Calculations on gaseous Hf(NH2) (name: amidohafnium) with binary-encounter-Bethe (BEB) theory on Hartree-Fock orbitals with an ωB97M-V threshold (remark: not checked against measurements; its ionization threshold is unsure) yield a total cross section for ionization by electron impact at 8 eV of 1.16 Å², a total cross section for ionization by electron impact at 10 eV of 2.63 Å² and a total cross section for ionization by electron impact at 12 eV of 3.86 Å².
Calculations on WCl₅* → WCl₄* + Cl* on W-precovered, Si-terminated tetragonal WSi₂(112) (18.5 W/nm²) (1.24 nm² cell) with optB88-vdW//rev-vdW-DF2 (remark: the same calculation in rev-vdW-DF2 missed its lab check on clean surfaces' barriers; the layer is metastable; the saddle is mainly another motion than the bond's breaking; further bonds break past the saddle) yield a transition-state energy relative to the gas-phase reactant of -7.82 eV and a ΔE_TS relative to the clean surface (gas-phase reference for both) of -5.02 eV.
With PBE0-D4//rev-vdW-DF2, we obtain for gaseous GaC9H23N2 in the saturated vapor over solid Ga2(tBu)4(CH5N2)2 (CH5N2 has SMILES C[N-]N) (molecular crystal, space group P21/c, 2 formula units per primitive cell, hypothetical packing copied from the Al analogue, an ordered model of a disordered crystal) (remark: the same calculation in rev-vdW-DF2 missed its lab check on differences between like compounds; melting and decomposition are ignored; this method overstates metal-organics' vapor pressures, on average over tenfold) a mole fraction at T(P_vap = 1 Torr) of 3.3e-05.
With r2SCAN ΔSCF on r2SCAN+rVV10 geometries, we obtain for a surface Ti atom (bonded to 3 N, and to O of the adsorbate; 0.7 Å above the adsorbate-free surface's top heavy atom) beside reacted H2O2 (split into O (on Ti) and H2O (with no bond to the surface)) on TiN(111), with a full layer of NH in the places of the next N (coverage 1.08 per nm²) (remark: its lab check passed, but had no case like this; an idealized termination; its calibration, in a metal, may not carry over; other products may be lower) an E_B(Ti 2p3/2) (E_F = 0, calibrated to one experimental line) of 455.38 eV.
Calculations on Co on Ta's site at the 1/2⟨111⟩ edge dislocation in Ta in Im-3m (Burgers vector 1/2⟨111⟩, line along ⟨112⟩, glide plane (110), one defect per 8.0 Å of line) with RPBE on PBEsol geometries (remark: the same calculation in r2SCAN missed its lab check) yield a binding energy to the dislocation (positive = attractive) of 0.84 eV.
With HSE06 ΔSCF on r2SCAN+rVV10 geometries, we obtain for a surface Hf atom (bonded to 6 O, and to O of the adsorbate; 1.2 Å below the adsorbate-free surface's top heavy atom) beside adsorbed atomic O on clean monoclinic HfO₂(001) surface (coverage 0.95 per nm²) (remark: its lab check passed, but had no case like this; the surface is metastable, as it has a lower form; less sure for a transition metal in a compound) a Hf 4f7/2 chemical shift referenced to the substrate's own Hf 4f7/2 line of -0.02 eV.
Calculations on the band of the symmetric Ru-Si stretch of SiH bonded to three Ru (mixed with the wag of H bonded to Ru and Si; one mode per cell) at the reacting site before the step Cl* + SiH3* → SiH3Cl (earlier: SiH3Cl dissociates at its bond to Cl) on adsorbate-free Ru(0001) (1.0 nm² cell) with r2SCAN+rVV10 yield a mean length of the bonds involved in the stretch of 2.361 Å, a Cartesian spring constant between the bonded atoms along the internuclear axis of 7.3 eV/Å² and a participation of the named motion in the band of 58 %.
With r2SCAN ΔSCF on r2SCAN+rVV10 geometries, we obtain for a surface O atom (bonded to Ga, and to Hf of the adsorbate; 1.1 Å above the adsorbate-free surface's top heavy atom) beside reacted HfCl4 (split into Cl3Hf (on Ga and O) and Cl (on Ga)) on bare β-Ga2O3(010) (coverage 0.73 per nm²) (remark: its lab check passed, but had no case like this; the surface is metastable, as it has a lower form; other products may be lower) a BE(O 1s) relative to E_vac of the surface prior to adsorption (single-line experimental calibration) of 535.62 eV, an O 1s chemical shift referenced to the substrate's own O 1s line of -0.72 eV, an O 1s BE shift from the substrate line (initial-state part only) of -0.61 eV and a core-hole screening contribution to the O 1s BE shift relative to the substrate signal of -0.11 eV.
Calculations on an O atom (bonded to 2 In and 2 Zn; 3.07 Å from the defect) at an O vacancy (charge 0; the missing O was bonded to 4 Zn; nearest metals Zn at 1.7 Å, Zn at 1.7 Å, Zn at 1.8 Å, Zn at 2.4 Å and Zn at 3.2 Å) in amorphous InZnO_x (In/Zn = 1/5) with LAK on r2SCAN geometries (remark: such values missed their lab check; a learned potential made the glass) yield a ¹⁷O quadrupolar coupling constant C_Q of -1.77 MHz.
With PBEsol ΔSCF on r2SCAN+rVV10 geometries, we obtain for a C atom (bonded to H, N and C, and to C of the surface) of intact adsorbed pyridine on diamond(100)-2×1, clean, symmetric-dimer model (coverage 0.99 per nm²) a BE(C 1s) relative to E_vac of the surface prior to adsorption (single-line experimental calibration) of 290.99 eV and a C 1s chemical shift referenced to the substrate's own C 1s line of -0.07 eV.
Calculations on Ge-site vanadium in orthorhombic germanium monoselenide with r2SCAN+rVV10 with HSE06 band edges (remark: a further charge may be stable; this method missed its lab check) yield a most positive thermodynamically stable charge state of 0.00 e.
Calculations on S diffusion along the coincidence interface of Mo(001) with TiN(001) (matched at 8:9 surface cells, rotated by 45°, TiN strained by -0.7% and -0.7%) with r2SCAN (remark: this method missed its lab check; an idealized interface) yield a ΔE_sub of S relative to the most stable S state there of 0.00 eV, a relative stability of the S_Mo–V_Mo pair (energy above the most stable S state there) of 0.18 eV and a ΔE_int for S (interstitial or interstitialcy, relative to the most stable S state there) of 0.57 eV.
With optB88-vdW//rev-vdW-DF2, we obtain for Si₂Cl₆* dissociation into SiCl₂SiCl₃* and Cl* on Si-terminated NbSi₂(101̄2) with 13.7 preadsorbed F atoms per nm² (1.53 nm² cell) (remark: the same calculation in rev-vdW-DF2 missed its lab check on clean surfaces' barriers; the surface itself rearranges; may include a further rebuilding of the surface) a forward barrier E_a,fwd, referenced to the adsorbed reactant of 2.03 eV and a transition-state energy relative to the gas-phase reactant of 1.26 eV.
Calculations on Si-site Ga in trinickel silicide in Pm3̄m (rich limits set by the pure elements or spontaneous vacancies, ignoring other compounds) with r2SCAN (remark: not checked against measurements) yield a dissolution energy of Ga from bulk Ga (Ni-rich) of -1.14 eV and a dissolution energy of Ga from bulk Ga (Si-rich) of 0.60 eV.
With PBEsol ΔSCF on r2SCAN+rVV10 geometries, we obtain for a Si atom (bonded to 2 N and 2 C) of intact adsorbed SiMe2(NMe2)2 on adsorbate-free Pt(111) (coverage 0.94 per nm²) (remark: not checked against measurements) a core-level Si 2p3/2 binding-energy shift (relative to Si bonded to 2 N and 2 C in gaseous SiMe2(NMe2)2, after adding the adsorbate-free surface's work function) of 1.42 eV.
Calculations on β-Ga2O3 (C2/m) with Mn on 8.33% of the Ga sites (3.2×10²¹ cm⁻³) (periodic array of neutral dopants, site beside 6 O, at the undoped r2SCAN lattice, site symmetry m, no spin-orbit coupling) with r2SCAN (remark: not checked against measurements; another form is close in energy, and other methods may prefer it; one dopant per cell can't show mixed charge states) yield a number of free carriers per dopant atom in the host bands of 0.00.
With r2SCAN+rVV10, we obtain for (0001)-oriented wurtzite AlN between shorted (110)-oriented tungsten electrodes (8 cation planes thick, bcc W strained to fit the film, abrupt single-domain model, polarized from bottom to top, with one N vacancy in the layer of cation plane 4 from the bottom, one per 42 Å², neutral cell, planes counted from the interface that the polarization points away from) (remark: not checked against measurements) a layer-resolved out-of-plane cation–anion polar shift (cation layer 8) of 0.67 Å.
With ωB97M-V/SMD//B3LYP-D4, we obtain for INT2, aqueous Si–N bond cleavage of silicon nitride cluster SiF₃–NHSiF₃ by HF with H₃O⁺ (3 further explicit waters, etchant at 1 mol/L, its parts already together, associative path; at this point: adduct) a WBI(Si–N_leaving) of 0.41, an IAO-derived charge of the silicon center of 2.09 e and an IAO atomic charge on the departing N atom of -1.01 e.
With PBEsol on HSE06 geometries, we obtain for an O vacancy (charge 0; 2.9 Å into the amorphous SiO2 from the interface; nearest its centre are O at 2.6 Å, O at 2.6 Å and O at 2.7 Å) in a stack of amorphous InGaZnO₄ with an amorphous SiO₂ overlayer (model #2) (remark: atoms' shifts narrowly missed their lab check; one small model of the interface; includes a wider rearrangement of the stack; atoms move off their sites; the carrier is trapped on other atoms nearby) an initial-state O 1s core-electron binding energy shift (ΔCEBE) induced by the defect on one atom lying 2.6 Å from its centre, the lower in value of 2 classes at that radius of -0.79 eV, an initial-state O 1s core-electron binding energy shift (ΔCEBE) induced by the defect on one atom lying 2.6 Å from its centre, the higher in value of 2 classes at that radius of 0.04 eV, an initial-state contribution to the defect-induced O 1s binding-energy shift of an atom 2.7 Å from the defect's center of -0.28 eV, an initial-state contribution to the defect-induced Si 2p binding-energy shift of an atom 2.8 Å from the defect's center of -0.06 eV, an initial-state contribution to the defect-induced In 3d binding-energy shift of an atom 2.8 Å from the defect's center of -0.64 eV and an initial-state contribution to the defect-induced O 1s binding-energy shift of an atom 2.9 Å from the defect's center of -0.18 eV.
Calculations on Re migration by the vacancy mechanism in Os in P63/mmc (on Os's site, paired with a vacancy of Os) with RPBE on r2SCAN geometries (remark: not checked against measurements) yield a migration barrier within the (001) plane of 3.01 eV, an upper bound on the 3D migration barrier of 3.15 eV, an energy of the highest solute–vacancy exchange transition state above the lowest-energy solute–vacancy pair of 2.92 eV and a binding energy of the solute–vacancy pair (positive values mean binding) of -0.02 eV.
Calculations on copper on Al sites in the RuAl(110) / Si-terminated 3C-SiC(111) coincidence interface (one solute atom per 1.64 nm², matched at 13:20 surface cells, rotated by 16.1°, SiC strained by 0.8% and -1.3%) with PBEsol (remark: the same calculation in r2SCAN missed its lab check; an idealized interface, with no sites tried inside the SiC; includes a transfer of charge that parted faces wouldn't have) yield a ΔW_sep per solute atom (Rice-Wang), solute on the SiC fracture surface, negative for embrittlement of 2.11 eV.
Calculations on an N atom (bonded to 2 C and Si, and to In of the surface) of intact adsorbed SiMe2(NMe2)2 on bare, unpassivated (110) In₀.₅Ga₀.₅As (coverage 0.69 per nm²) with r2SCAN ΔSCF on r2SCAN+rVV10 geometries (remark: not checked against measurements; the alloy is an ordered stand-in) yield a ΔE_b(N 1s) vs. N bound to 2 C and one Si in gaseous (CH3)2Si[N(CH3)2]2 of 0.35 eV, a N 1s core-level shift in the initial-state approximation, referenced to N bonded to 2 C and Si in gaseous Me2Si(NMe2)2 of 2.35 eV and a final-state effect on the nitrogen 1s binding energy shift measured from N with 2 C and one Si as bonded neighbours in Me2Si(NMe2)2 vapour of -2.00 eV.
With r2SCAN, we obtain for vacancy-mediated migration of Fe in ScAl in Pm3̄m (on Al's site, paired with a vacancy of Al) (remark: not checked against measurements; the whole cell distorts, so it may depend on the cell's size; an upper bound; activation energies built on it missed their lab check) a 3D migration barrier of 2.80 eV and an energy of the highest solute–vacancy exchange transition state above the lowest-energy solute–vacancy pair of 2.08 eV.
Calculations on the aqueous cleavage of the Si-Si bond of Si(OH)3-SiH(SiH3)2 (a cluster model of silicon) by OH⁻ (3 further explicit waters, etchant at 1 mol/L, associative path) with ωB97M-V/C-PCM//B3LYP-D4 (remark: this method missed its lab check; in ωB97M-V/SMD it lies below a neighboring minimum, so is no barrier from that side) yield a ΔG_TS2 (Si-Si breaking, T = 25 °C, relative to the free reactants) of -1.1 kJ mol⁻¹.
Calculations on a complex of a missing Ga atom and Ga-site Al in α-gallium(III) nitride (charge -3, C1 symmetry, further mode above the host's phonon bands: the highest of 3, largest on an N with 3 Ga as neighbours) with r2SCAN yield a harmonic frequency ω of 803 cm⁻¹.
Calculations on a surface N atom (bonded to 3 Al, and to Zr of the adsorbate; 0.1 Å above the adsorbate-free surface's top heavy atom) beside reacted ZrCp(NMe2)3 (split into C9H17N2Zr (on Al and N) and C2H6N (on Al)) on bare, unpassivated (101̄0) AlN (coverage 0.59 per nm²) with PBEsol ΔSCF on r2SCAN+rVV10 geometries (remark: its lab check passed, but had no case like this; other products may be lower) yield a BE(N 1s) relative to E_vac of the surface prior to adsorption (single-line experimental calibration) of 401.75 eV and a N 1s chemical shift referenced to the substrate's own N 1s line of 0.40 eV.
With rev-vdW-DF2, we obtain for the band of the O-H stretch of OH bonded to Hf (the 3rd highest in wavenumber of 3 such; one mode per cell) at the reacting site before the step Hf-O-H* + SiMe3(NMe2) → Hf-O-SiMe3* + HNMe2 (earlier: HfCl4 binds at O-H and loses Cl as HCl, then H2O replaces the grafted group's Cl with OH, releasing HCl (three times)) on OH-terminated α-cristobalite SiO₂(101) with 4.9 single Si-OH groups per nm² (1.6 nm² cell) (remark: not checked against measurements) a per-cell infrared absorption intensity for light polarized normal to the surface of 20 km/mol.
Calculations on the Langmuir–Hinshelwood step Al(CH₃)₃F* + WOF₃* → Al(CH₃)₂F* + WO(CH₃)F₃* on W(110) with r2SCAN+rVV10//rev-vdW-DF2 (remark: this method puts whole depositions too far uphill; a pose with a barely broken bond is lower; a bond is so stretched that an adsorbate may be little more than its pieces) yield a reaction energy E_rxn, non-interacting separate adsorbates of -0.50 eV.
Calculations on vacancy-mediated migration of Pt in tungsten carbide in P6̄m2 (on C's site, paired with a vacancy of C) with PBEsol on r2SCAN geometries (remark: not checked against measurements; the host rearranges differently round the pair and the lone vacancy) yield a binding energy of the solute–vacancy pair (positive values mean binding) of 1.15 eV.
With G0W0@ωB97X-D3(BJ)//ωB97X-D3(BJ), we obtain for gaseous Si(NCO)4 (name: tetrakis(isocyanato)silane) a binding energy of occupied level 7, counted from the highest, with levels of like energy grouped of 19.6 eV.
With HSE06-D3(BJ)//r2SCAN+rVV10, we obtain for the reaction HfCl2* + F* + SiCl4(g) → HfCl3* + SiFCl3(g) at a top Hf atom (originally bonded to 6 F; already out on the surface, 6.3 Å from its lattice site) on fluorinated m-HfO₂(1̄11) with 18.3 F/nm² (in a rebuilt form of the surface, 1.31 nm² cell) (remark: not checked against measurements; the surface has many rebuilt forms, and lower ones may exist; the surface is metastable, as it has a lower form) a ΔE_uptake of the ligand of -0.29 eV.
With harmonic transition-state theory on rev-vdW-DF2, we obtain for CF₂CCHC(CF₂)O* → CFCCHC(CF₂)O* + F* on θ-CuAl₂(101) (Al/Cu-terminated) (remark: this method missed its lab check on barriers; the surface itself rearranges) a common logarithm of the rate constant of the back reaction in s⁻¹ per site, at 300 °C and unit coverages of -4.9.